Calculated properties

orthorhombic Ca₂AgPtIn₄ in Amm2, No. 38
functional: HSE06 hybrid DFT
energy of formation: -0.59 eV/atom

cubic W₃Rh in Fm3̄m, No. 225
functional: BEEF-vdW
energy of formation: 0.25 eV/atom

CdHg2Zn2Se5 in I-4m2
functional: LAK
remark: doubtful: it includes the strain energy of another functional's geometry
energy of formation: -0.53 eV/atom

tetragonal Cs₃AgAuI in I4/mmm, No. 139
functional: DFT-LDA
remark: doubtful: it includes the strain energy of another functional's geometry
energy of formation: -0.57 eV/atom

In4PAsN2 in P-42m
functional: DFT (PBEsol)
energy of formation: 0.06 eV/atom

V2MnFeRu4 in I4/mmm
functional: r2SCAN meta-GGA
energy of formation: -0.22 eV/atom

tetragonal La₃FeSb in P4mm, No. 99
functional: r2SCAN meta-GGA
energy of formation: -0.49 eV/atom

tetragonal Ti₂Ru₄RhAl₃ in P4mm, No. 99
functional: r2SCAN meta-GGA
energy of formation: -0.88 eV/atom

RuPtAl2 in P4/mmm
functional: DFT (PBEsol)
energy of formation: -0.93 eV/atom

orthorhombic Cu₂HgTe₂ in Pmmn, No. 59
functional: PET-OMat-S (machine-learned potential)
energy of formation: 0.05 eV/atom

tetragonal SrTiNiAs₂ in I4̄m2, No. 119
functional: HSE06 hybrid DFT
remark: doubtful: it includes the strain energy of another functional's geometry
energy of formation: -1.01 eV/atom

Sr2Se5S in P1
functional: DFT-LDA
remark: doubtful: it includes the strain energy of another functional's geometry
energy of formation: -0.98 eV/atom

tetragonal LiNaMoO₄ in I4̄, No. 82
functional: BEEF-vdW
energy of formation: -2.19 eV/atom

monoclinic YAlTe₂ in Pm, No. 6
functional: MS-PBEl
energy of formation: -0.98 eV/atom

tetragonal LaPtAu₂ in I4/mmm, No. 139
functional: DFT-LDA
energy of formation: -0.66 eV/atom

V3SnN in Pm-3m
functional: DFT (PBEsol)
energy of formation: -0.63 eV/atom